## cubic TaIrCo₄ (F-43m), under biaxial strain of +1.5% in the (001) plane
DFT-LDA results
magnetic moment per atom: 0.6 μ_B/atom

## cubic ZrRuCoMg (F-43m), using the ZrRuCoAl cell parameters
HISS results
remark: doubtful: the cells may be in different spin or electronic states, so their differences needn't come from the stated change
magnetic moment per atom: 0.2 μ_B/atom

## L10 FeAu
r2SCAN+SOC results
magnetic moment per atom: 1.5 μ_B/atom

## 1T-vanadium ditelluride (P-3m1), under biaxial strain of -3% in the (0001) plane
r2SCAN+rVV10 results
magnetic moment per atom: 0.5 μ_B/atom

## orthorhombic MgV₂O₅ (Cmcm), -1.2% strain applied along the [001] axis
vdW-DF-cx results
magnetic moment per atom: 0.2 μ_B/atom

## tetragonal VFeNi₂ (P4/mmm)
DFT-LDA results
remark: doubtful
magnetic moment per atom: 0.2 μ_B/atom

## orthorhombic Fe₂LaO (Imma)
DFT (PBEsol) results
magnetic moment per atom: 0.1 μ_B/atom

## trigonal TaWV₂S₈ (P3m1)
DFT (PBEsol) results
magnetic moment per atom: 0.1 μ_B/atom

## C15 TaCo₂
vdW-DF-cx results
magnetic moment per atom: 0.0 μ_B/atom

## cubic Pt₂MnGa (Fm-3m)
DFT (r2SCAN) results
magnetic moment per atom: 1.1 μ_B/atom

## Mg2Cu3Si-type Mn₂Co₃Ge, under biaxial strain of -1% in the (11-20) plane
r2SCAN+rVV10 results
magnetic moment per atom: 2.1 μ_B/atom

## Fe3Co3PdNi5 (Pmm2), at 4 GPa
DFT (PBEsol) results
magnetic moment per atom: 1.4 μ_B/atom